DFT results

C3Si4Sn3 (R3m, rhombohedral), +3% isotropic strain within the (0001) plane / mBEEF / calculated band gap: 0.00 eV